DFT results

an isolated neutral Br–Sn atom pair (pair energy minus the sum of the isolated-atom energies, lowest state found) was studied in scalar-relativistic LDA (remark: not checked against measurements), where its interaction energy (0.3 Å apart) equals 10389.6 eV, its interaction energy (0.35 Å apart) equals 7053.2 eV, its interaction energy (0.4 Å apart) equals 4978.8 eV, its interaction energy (0.45 Å apart) equals 3503.5 eV, its interaction energy (0.5 Å apart) equals 2533.0 eV and its interaction energy (0.6 Å apart) equals 1434.0 eV.

an isolated neutral Mn–Nb atom pair (pair energy minus the sum of the isolated-atom energies, lowest state found) was studied in scalar-relativistic MP2 (remark: not checked against measurements; less sure, as one determinant describes the pair poorly; far from CCSD(T), as second order isn't enough), where its interaction energy (1.2 Å apart) equals 23.57 eV, its interaction energy (1.3 Å apart) equals 7.421 eV, its interaction energy (1.4 Å apart) equals -2.795 eV, its interaction energy (1.5 Å apart) equals -8.593 eV and its interaction energy (1.6 Å apart) equals -8.521 eV.

an isolated pair of neutral Ga and Br atoms (lowest electronic state found, relative to the separate atoms) was studied in scalar-relativistic PBE0 (remark: not checked against measurements), where its interaction energy (2 Å apart) equals -3.278 eV.

an isolated neutral Te–Cs atom pair (pair energy minus the sum of the isolated-atom energies, lowest state found) was studied in scalar-relativistic CCSD(T) (remark: not checked against measurements), where its interaction energy (2.4 Å apart) equals 0.984 eV, its interaction energy (2.6 Å apart) equals -0.660 eV and its interaction energy (2.8 Å apart) equals -1.511 eV.

Within scalar-relativistic r2SCAN, an isolated pair of neutral Sc and Ga atoms (lowest electronic state found, relative to the separate atoms) (remark: not checked against measurements) is found to have an interaction energy (0.2 Å apart) of 11858.1 eV, an interaction energy (0.25 Å apart) of 7214.0 eV, an interaction energy (0.3 Å apart) of 4659.7 eV, an interaction energy (0.35 Å apart) of 3181.9 eV, an interaction energy (0.4 Å apart) of 2274.6 eV and an interaction energy (0.45 Å apart) of 1643.0 eV.

an isolated neutral Kr–Nb atom pair (pair energy minus the sum of the isolated-atom energies, lowest state found) was studied in scalar-relativistic r2SCAN (remark: not checked against measurements), where its interaction energy (0.3 Å apart) equals 9266.5 eV, its interaction energy (0.35 Å apart) equals 6179.0 eV, its interaction energy (0.4 Å apart) equals 4319.0 eV, its interaction energy (0.45 Å apart) equals 3153.4 eV, its interaction energy (0.5 Å apart) equals 2270.5 eV and its interaction energy (0.6 Å apart) equals 1223.3 eV.

an isolated pair of neutral O and I atoms (lowest electronic state found, relative to the separate atoms) was studied in scalar-relativistic r2SCAN (remark: not checked against measurements), where its interaction energy (1.8 Å apart) equals -2.681 eV.

Within scalar-relativistic CCSD(T), an isolated neutral He–Te atom pair (pair energy minus the sum of the isolated-atom energies, lowest state found) (remark: not checked against measurements) is found to have an interaction energy (1.4 Å apart) of 4.102 eV, an interaction energy (1.5 Å apart) of 2.960 eV, an interaction energy (1.6 Å apart) of 2.262 eV, an interaction energy (1.8 Å apart) of 1.568 eV, an interaction energy (2 Å apart) of 1.197 eV and an interaction energy (2.2 Å apart) of 0.650 eV.

an isolated pair of neutral Sc and In atoms (lowest electronic state found, relative to the separate atoms) was studied in scalar-relativistic CCSD(T) (remark: not checked against measurements), where its interaction energy (0.3 Å apart) equals 6938.4 eV, its interaction energy (0.35 Å apart) equals 4673.7 eV, its interaction energy (0.4 Å apart) equals 3278.7 eV, its interaction energy (0.45 Å apart) equals 2374.8 eV, its interaction energy (0.5 Å apart) equals 1770.1 eV and its interaction energy (0.6 Å apart) equals 1017.9 eV.

Within scalar-relativistic MP2, an isolated pair of neutral Fe and Ag atoms (lowest electronic state found, relative to the separate atoms) (remark: not checked against measurements) is found to have an interaction energy (0.7 Å apart) of 568.4 eV, an interaction energy (0.8 Å apart) of 331.1 eV, an interaction energy (0.9 Å apart) of 201.9 eV, an interaction energy (1 Å apart) of 126.8 eV, an interaction energy (1.1 Å apart) of 80.78 eV and an interaction energy (1.2 Å apart) of 52.14 eV.

Within scalar-relativistic LDA, an isolated neutral Ni–Te atom pair (pair energy minus the sum of the isolated-atom energies, lowest state found) (remark: not checked against measurements) is found to have an interaction energy (0.3 Å apart) of 8960.2 eV, an interaction energy (0.35 Å apart) of 6019.7 eV, an interaction energy (0.4 Å apart) of 4215.6 eV, an interaction energy (0.45 Å apart) of 3013.8 eV, an interaction energy (0.5 Å apart) of 2145.4 eV and an interaction energy (0.6 Å apart) of 1147.3 eV.

an isolated pair of neutral W and Bi atoms (lowest electronic state found, relative to the separate atoms) was studied in scalar-relativistic ωB97M-V (remark: not checked against measurements; lacks spin-orbit coupling, which matters here), where its interaction energy (2 Å apart) equals 2.950 eV, its interaction energy (2.2 Å apart) equals -0.606 eV and its interaction energy (2.4 Å apart) equals -1.870 eV.